Calculated properties

Ag₂TeI₆ in P3̄1m
functional: vdW-DF3-opt1
formation energy: -0.47 eV/atom

ZrTiNi in P4/nmm
functional: hybrid DFT (HSE06)
formation energy: -0.22 eV/atom

Cu₂TlAlS₄ in I4̄2m
functional: DFT (LDA)
remark: doubtful: it includes the strain energy of another functional's geometry
formation energy: -0.62 eV/atom

AgHf₂Ti in P4/mmm
functional: MACE-MPA-0 (machine-learned potential)
formation energy: -0.04 eV/atom

LaNiAl in P4/nmm
functional: DFT (LDA)
remark: doubtful: it includes the strain energy of another functional's geometry
formation energy: -0.43 eV/atom

AgInGeTe₂S₂ in C2
functional: PET-OMat-S (machine-learned potential)
formation energy: -0.28 eV/atom

Mo₂WN₆ in C222
functional: MACE-MPA-0 (machine-learned potential)
formation energy: -0.08 eV/atom

Cr3Si-type Mo₃Si
functional: PET-OMAD-S (machine-learned potential)
formation energy: -0.37 eV/atom
observed: formation enthalpy = -27.82 kcal/mol, or -0.3016 eV/atom (298 K)

TaCo₂P₂ in P3̄m1
functional: rSCAN
remark: doubtful: it includes the strain energy of another functional's geometry
formation energy: -0.67 eV/atom

ordered Hf₀.₅Zr₁.₅Pt in P4mm
functional: DFT (LDA)
formation energy: -0.75 eV/atom

Ba3W2N6 in I4/mmm
functional: DFT-PBEsol
formation energy: -0.91 eV/atom

PtGeSe in Pca21
functional: DFT-PBEsol
formation energy: -0.60 eV/atom